the reaction cyclo[CH2CH2CHCHCH]* → CpH* + H* on Mo(321) by harmonic transition-state theory on optB88-vdW//rev-vdW-DF2 (remark: the same calculation in rev-vdW-DF2 missed its lab check on barriers) => log10 of the forward rate coefficient in s⁻¹ at 200 °C 9.5, log10 of the forward rate coefficient in s⁻¹ at 300 °C 10.1, log10 of the forward rate coefficient in s⁻¹ at 400 °C 10.4, log10 of the reverse rate constant in s⁻¹ at 300 °C, per site at unit coverages 5.6
a free-standing (011) film of 8 cation layers cut from polar orthorhombic (Pca21) HfO2, polar axis c, with 1 × (O²⁻ added on the positive face and O²⁻ taken off on the negative face) per 37 Å² cell by r2SCAN on r2SCAN+rVV10 geometries (remark: not checked against measurements; includes the effect of the field from its faces' net charge; it may have no barrier to the lower form; only metastable) => slab energy in excess of the bulk crystal divided by the total area of both surfaces 1.908 J/m2, E − E(bulk monoclinic P21/c) 614.7 meV per cation